DFT results

At the PBEsol on HSE06 geometries level, a Sn_Hf-Nb_Hf pair in baddeleyite-type hafnium dioxide (q = 0, S = 1/2, approximately C1 symmetry) shows a total hafnium spin population of 0.07 electrons, a total niobium spin population of 0.63 electrons, a total oxygen spin population of 0.25 electrons and a total tin spin population of 0.05 electrons.